- Cd3HgSe4 (Pmm2, orthorhombic): r²SCAN formation energy -0.62 eV per atom
- Ag2CdPbS3Te (Cm, monoclinic): HSE formation energy -0.29 eV per atom
- Ag2P2S7 (C2/m): PET-MAD-S 1.6 (machine-learned potential) formation energy 0.01 eV per atom
- Au2GeS3 (Imm2, orthorhombic): PET-OMat-S (machine-learned potential) formation energy -0.04 eV per atom
- silver bismuth diselenide (R3m, rhombohedral): GGA-PBEsol formation energy -0.09 eV per atom; vs measured: AgBiSe2 (P-3m1): formation enthalpy = -0.244 eV/atom (298 K, EMF)
- Al3B3Sb4As2 (P3m1): r²SCAN formation energy 0.14 eV per atom
- Ti2CoNi2Si4 (P-3m1, trigonal): WC (remark: doubtful: it includes the strain energy of another functional's geometry) formation energy -0.59 eV per atom
- ScHf3C2Te2 (P3m1, trigonal): HSE (remark: doubtful: it includes the strain energy of another functional's geometry) formation energy -1.00 eV per atom
- In4AlP3Bi2 (I-4m2, tetragonal): r²SCAN formation energy -0.19 eV per atom
- Au2GaPb2 (Cmc21): r²SCAN formation energy -0.08 eV per atom
- CoNi2Cd (P4/mmm, tetragonal): MS-B86bl formation energy 0.12 eV per atom
- Hf4WS4Se6 (P3m1): HSE (remark: doubtful: it includes the strain energy of another functional's geometry) formation energy -1.32 eV per atom
- Sc3O (P6322): RPA@r2SCAN formation energy -1.53 eV per atom
- KCNO (Pbcm, orthorhombic): r2SCAN+rVV10 (remark: doubtful: it includes the strain energy of another functional's geometry) formation energy -1.14 eV per atom
- Ba3Al3CdAu4 (Cm, monoclinic): WC (remark: doubtful: it includes the strain energy of another functional's geometry) formation energy -0.61 eV per atom
- PbHgSe2 (Pmc21, orthorhombic): AM05 (remark: doubtful: it includes the strain energy of another functional's geometry) formation energy -0.34 eV per atom